First-principles data

The (001) face of Zr3Sn (Cmcm) (slab thickness = 7.7 Å) was studied in r²SCAN+SOC, where its electron work function equals 4.01 eV.
The (010) face of Pd5Au (C2/m) (slab thickness = 16.6 Å) was studied in hybrid DFT (HSE06), where its computed E_gap equals 0.00 eV.
The (110) face of Hf2MnRh (Fm-3m) (slab thickness = 9.0 Å) was studied in DFT (r2SCAN) (remark: doubtful), where its electron work function equals 4.16 eV.
Within DFT-PBEsol, CdHgZn2Te4 (Pm) is found to have a bulk modulus B_0 of 45 GPa.
The Bi(Po) defect in La4PoTe3 (Pm-3m) (1/4 substitution) was studied in r²SCAN+SOC (remark: doubtful: it includes the strain energy of another functional's geometry), where its substitution energy equals 0.05 eV.
Within DFT (r2SCAN), the (100) face of KCO2H (Cmcm) (slab thickness = 5.8 Å) is found to have an electron affinity (EA) of 1.92 eV.
The (11-20) face of Ti4AlSiC2 (P-6m2) (slab thickness = 6.1 Å) was studied in DFT-PBEsol, where its electron work function equals 3.20 eV.
The Pb(Al) defect (site 1 of 5) in InAl5AsSb5 (P3m1) (1/20 substitution) was studied in DFT (r2SCAN), where its lattice parameter a equals 4.386 angstrom, its cell parameter along the c axis equals 21.41 angstrom, its mean dopant-site bond length (CN = 4) equals 2.920 angstrom and its relative change in mean atomic volume equals 1.582 %.
Within HSE06+D3, a 2D slab of BaSe2O5 (C2/c) (1L nanosheet) is found to have a VBM depth below vacuum of 7.20 eV.
Within HSE12, the neutral Sn(Cd) defect (site 2 of 2) in Cd3SnSe4 (P4/mmm) (supercell of 32 atoms) is found to have a mean density of states in a window of roughly ±0.4 eV centred on E_F of 0.086 states/eV per atom.
Within DFT (r2SCAN), the neutral O(i) defect in VTaO4 (P2/c) (supercell of 24 atoms) is found to have a cell spin magnetic moment of 6 μB and a maximum spin magnetic moment on a single atom of 1.531 μB.
Cu2Au6In (Immm) was studied in SOGGA, where its volume equals 16.0 A^3/atom.
The (110) surface of W5Ir4Ni (P4/mmm) (7.7 Å film) was studied in r²SCAN+rVV10, where its mean density of states in a window of roughly ±0.2 eV centred on E_F equals 0.783 states/eV per atom.
Within DFT (r2SCAN), Rh3CuGa4 (I4/mmm) is found to have a volume of 13.6 A^3/atom.
Within hybrid DFT (HSE06), the (110) face of Ca4PbTe5 (I4/mmm) (slab thickness = 9.5 Å) is found to have a specific surface energy of 0.30 J/m^2.
The Al(Si) defect (site 2 of 4) in Sn4Si4C5Ge3 (P1) (1/8 substitution) was studied in DFT (r2SCAN), where its mean density of states in a window of roughly ±0.4 eV centred on E_F equals 0.071 states/eV per atom.